DFT results

Y6ZnSe5 (space group C2/m), (010) surface plane, slab thickness = 18.2 Å | HSE06 | density of states within about 0.2 eV of the Fermi level: 0.311 states/eV per atom
ScHf2N3 (space group P-3m1), (10-10) surface, 11.0 Å film | SOGGA | density of states within about 0.2 eV of the Fermi level: 0.290 states/eV per atom
Ru2IrCo4 (space group R3m), (11-20) surface plane, slab thickness = 5.2 Å | PBEsol | density of states within about 0.2 eV of the Fermi level: 1.401 states/eV per atom | spin polarisation near the Fermi level: -15.84 % | largest spin moment on one atom: 1.819 μB
Zr2Zn3 (space group Cmcm), (001) surface plane, slab thickness = 8.4 Å | HSE06 | density of states within about 0.2 eV of the Fermi level: 0.907 states/eV per atom
1T-palladium diselenide, (11-20) surface plane, slab thickness = 3.8 Å | r2SCAN+rVV10 | density of states within about 0.2 eV of the Fermi level: 0.441 states/eV per atom
SrNiAs2 (space group Cmcm) | rMS-RPBEl (remark: doubtful) | density of states within about 0.2 eV of the Fermi level: 0.327 states/eV per atom
Co3PdNi2 (space group P3m1), (11-20) surface plane, slab thickness = 5.1 Å | r2SCAN | density of states within about 0.2 eV of the Fermi level: 0.894 states/eV per atom | spin polarisation near the Fermi level: -61.26 % | largest spin moment on one atom: 2.150 μB
SrNi2Ga2 (space group P4/nmm), (100) surface plane, slab thickness = 8.4 Å | PBEsol | density of states within about 0.2 eV of the Fermi level: 0.558 states/eV per atom
WFe5Al4 (space group P4/mmm), (101) surface, 11.3 Å film | PBEsol | density of states within about 0.2 eV of the Fermi level: 0.847 states/eV per atom | spin polarisation near the Fermi level: -30.28 % | largest spin moment on one atom: 2.664 μB
In2Te, (100) film, about 9 Å thick, with Tl for the outermost In | SOGGA | density of states within about 0.2 eV of the Fermi level: 0.415 states/eV per atom
CoAuCu4Sn6 (space group P-3m1), (10-10) surface, 7.1 Å film | HISS | density of states within about 0.2 eV of the Fermi level: 0.461 states/eV per atom
Co2Ni, (001) surface slab, roughly 10 Å in thickness, a {100} face of the cubic parent, outermost cobalt substituted with rhodium | r2SCAN (remark: doubtful) | density of states within about 0.2 eV of the Fermi level: 0.902 states/eV per atom | spin polarisation near the Fermi level: -73.24 %